compound; space group; theory; remark; energy of mixing ΔE_mix (reference states: CdHgC4N4Se4 and CdHgC4N4S4, both in space group I-4) [meV/atom]
triclinic ordered Cd0.5Hg0.5C2N2Se1.5S0.5; No. 1; HSE06; doubtful: it includes the strain energy of another functional's geometry; -0.285